HSE12s gives the (101̄1) surface of NaMnCl₃ (R3̄) (21.6 Å thick layer) an ionization energy of 7.36 eV.
vdW-DF3-opt2 gives the (110) surface of SnGe₂ (Imma) (H-capped slab of thickness 8.0 Å) an EA of 3.69 eV.